Q: What does rev-vdW-DF2 give for Sc/Si-terminated ScSi(010) (axes c < a < b) with adsorbed cyclo[CCHCHCHCH]?
A: The net Bader charge on the adsorbate is -1.27 e, the work function change on adsorption (one adsorbate per 1.16 nm²) is 0.65 eV and the highest harmonic wavenumber of the adsorbate is 3117 cm-1.

Q: What does rev-vdW-DF2 give for CH2OH adsorbed on Mo(110) precovered with 5.3 Cl per nm² (1.12 nm² cell) (remark: the layer rearranges into a higher form than its reference, and a lower one may exist)?
A: The net Bader charge on the adsorbate is -0.45 e, the work function change on adsorption is -0.28 eV and the highest harmonic wavenumber of the adsorbate is 3542 cm-1.

Task: estimate the rev-vdW-DF2 result for Ru(C6H6)(ads) on RuAl(100) with Al termination and a precoverage of 9.3 Al/nm² (surface cell area 1.07 nm²).
Answer: net Bader charge on the adsorbate -1.85 e, work function change on adsorption -0.94 eV and highest harmonic wavenumber of the adsorbate 3099 cm-1

Task: estimate the rev-vdW-DF2 result for atomic H adsorbed on Si-terminated MnP-type RhSi(011) (axes b < a < c) precovered with 15.2 H per nm² (1.58 nm² cell).
Answer: net Bader charge on the adsorbate -0.08 e, work function change on adsorption -0.05 eV and highest harmonic wavenumber of the adsorbate 1946 cm-1

Task: estimate the rev-vdW-DF2 result for HI on Cl-precovered Rh(111) (7.0 Cl/nm²) (surface cell area 1.01 nm²) (remark: an adsorbed state may be short-lived).
Answer: net Bader charge on the adsorbate 0.26 e, work function change on adsorption -0.22 eV and highest harmonic wavenumber of the adsorbate 1799 cm-1

Task: estimate the rev-vdW-DF2 result for MoO2Br2 adsorbed on the silicon-terminated (112) face of tetragonal MoSi2 already covered with 19.4 molybdenum atoms per square nanometer (surface cell area 1.24 nm²) (remark: the surface itself rearranges; an adsorbed state may be short-lived; it may split as it lands).
Answer: net Bader charge on the adsorbate -2.34 e, work function change on adsorption 0.42 eV and highest harmonic wavenumber of the adsorbate 555 cm-1

Task: estimate the rev-vdW-DF2 result for the AlH(CH3) adsorbate on the CoAl(110) slab with mixed Al–Co termination and a pre-existing adlayer of 6.6 CO units per nm² (surface cell area 0.91 nm²).
Answer: net Bader charge on the adsorbate 0.74 e, work function change on adsorption -0.37 eV and highest harmonic wavenumber of the adsorbate 3029 cm-1

Task: estimate the rev-vdW-DF2 result for atomic H on Me-amd-precovered (2.5 nm⁻²) Ir(111) (1.61 nm² cell, Me-amd: N,N'-dimethylacetamidinate).
Answer: net Bader charge on the adsorbate -0.12 e, work function change on adsorption 0.00 eV and highest harmonic wavenumber of the adsorbate 2107 cm-1

Q: What does rev-vdW-DF2 give for SiCl2I/NiSi(010) (Ni/Si-terminated, axis convention b < a < c)?
A: The net Bader charge on the adsorbate is -0.31 e, the work function change on adsorption (one adsorbate per 1.16 nm²) is -0.07 eV and the highest harmonic wavenumber of the adsorbate is 524 cm-1.

Q: What does rev-vdW-DF2 give for Me-amd adsorbed on Si-terminated NiSi2(111) precovered with 15.6 Ni per nm² (1.15 nm² cell, Me-amd: N,N'-dimethylacetamidinate)?
A: The net Bader charge on the adsorbate is -0.64 e, the work function change on adsorption is -1.14 eV and the highest harmonic wavenumber of the adsorbate is 3085 cm-1.

Q: What does rev-vdW-DF2 give for SiCl3 on Mo3Si(110) with Si termination and an Cl precoverage of 4.4 per nm² (surface cell area 1.35 nm²)?
A: The net Bader charge on the adsorbate is -0.44 e, the work function change on adsorption is 0.22 eV and the highest harmonic wavenumber of the adsorbate is 490 cm-1.

Q: What does r²SCAN+rVV10 give for SiH(NMe2)3 adsorbed on Si0.5Ge0.5(100), with OH on each dimer's Si and H on its Ge, on alternate sides of the row (coverage 0.82 × 10¹⁴ cm⁻², molecular state) (remark: one random arrangement of the alloy)?
A: The net Bader charge on the adsorbate is 0.07 e and the vacuum level shift on adsorption is -0.41 eV.

Q: What does rev-vdW-DF2 give for Me-amd adsorbed on Ru(10-15) precovered with 11.8 O per nm² (1.35 nm² cell, Me-amd: N,N'-dimethylacetamidinate) (remark: the search may have missed a lower arrangement of the layer)?
A: The net Bader charge on the adsorbate is -0.01 e, the work function change on adsorption is -1.43 eV and the highest harmonic wavenumber of the adsorbate is 3076 cm-1.

Q: What does rev-vdW-DF2 give for Co(acac)2 adsorbed on Co/Si-terminated CoSi(100) precovered with 20.5 Co per nm² (1.56 nm² cell, acac: acetylacetonate)?
A: The net Bader charge on the adsorbate is -1.17 e, the work function change on adsorption is -0.89 eV and the highest harmonic wavenumber of the adsorbate is 3042 cm-1.

Q: What does rev-vdW-DF2 give for AlH(CH3)2 adsorbed on Al/Rh-terminated RhAl(110) precovered with 3.0 CH2CHCH2 per nm² (1.01 nm² cell)?
A: The net Bader charge on the adsorbate is 0.26 e, the work function change on adsorption is 0.27 eV and the highest harmonic wavenumber of the adsorbate is 3033 cm-1.

Task: estimate the rev-vdW-DF2 result for AlI3* on Al-terminated θ-CuAl2(001) with 8.2 Cl* per nm² already present (surface cell area 1.46 nm²) (remark: the surface itself rearranges; the layer rearranges into a higher form than its reference, and a lower one may exist).
Answer: net Bader charge on the adsorbate 0.12 e, work function change on adsorption 0.16 eV and highest harmonic wavenumber of the adsorbate 395 cm-1

Task: estimate the r²SCAN+rVV10 result for CoCp2 adsorbed on bare Pt(111) (coverage 0.94 per nm², intact) (remark: partly dissociated, with a bond stretched by over 18%).
Answer: net Bader charge on the adsorbate 0.40 e, work function change on adsorption -1.79 eV and magnitude of the adsorbate's Hirshfeld spin moment 1.43 μB

Q: What does rev-vdW-DF2 give for AlH(CH3) on Al-terminated Ni2Al3(10-11)?
A: The net Bader charge on the adsorbate is -0.39 e, the work function change on adsorption (one adsorbate per 1.21 nm²) is 0.20 eV and the highest harmonic wavenumber of the adsorbate is 3013 cm-1.

Q: What does r²SCAN+rVV10 give for adsorption structure of GeH4 on bare, non-hydroxylated m-HfO2(001) (coverage 0.95 × 10¹⁴ cm⁻², molecular state) (remark: the surface is metastable, as it has a lower form; at best metastable, as a reacted form is lower in r2SCAN+rVV10)?
A: The net Bader charge on the adsorbate is 0.04 e and the vacuum level shift on adsorption is -0.55 eV.

Task: estimate the r²SCAN+rVV10 result for SiH2(NHtBu)2 adsorbed on hydroxylated rutile SnO2(110), with 4.7 terminal OH and 4.7 bridging OH per nm² (coverage 0.58 × 10¹⁴ cm⁻², molecular state) (remark: at best metastable, as a reacted form is lower in r2SCAN+rVV10).
Answer: net Bader charge on the adsorbate 0.06 e and vacuum level shift on adsorption -0.25 eV

Q: What does rev-vdW-DF2 give for atomic H adsorbed on Si-terminated C54-TiSi2(111) precovered with 5.9 I per nm² (1.36 nm² cell) (remark: the surface itself rearranges; the layer has a lower arrangement that the search missed)?
A: The net Bader charge on the adsorbate is -0.62 e, the work function change on adsorption is -0.11 eV and the highest harmonic wavenumber of the adsorbate is 2019 cm-1.

Q: What does rev-vdW-DF2 give for NiCp(NO) adsorbed on Ni-terminated δ-Ni2Si(100) (axes b < a < c) precovered with 22.9 Ni per nm² (surface cell area 1.05 nm²)?
A: The net Bader charge on the adsorbate is -0.55 e, the work function change on adsorption is -0.42 eV and the highest harmonic wavenumber of the adsorbate is 3117 cm-1.

Task: estimate the r²SCAN+rVV10 result for EtOH adsorbed on bare Re(0001) (coverage 0.95 per nm², intact).
Answer: net Bader charge on the adsorbate 0.00 e and work function change on adsorption -0.92 eV

Q: What does r²SCAN+rVV10 give for clean c-TaN(100) substrate, distorted, after CF adsorption (coverage 0.65 × 10¹⁴ cm⁻², molecular state) (remark: distant slab atoms move, so it may depend on the cell's size; the thin slab distorts; the surface is metastable, as it has a lower form; at best metastable, as a reacted form is lower in r2SCAN+rVV10)?
A: The net Bader charge on the adsorbate is -0.51 e, the work function change on adsorption is 0.28 eV and the magnitude of the adsorbate's Hirshfeld spin moment is 0.00 μB.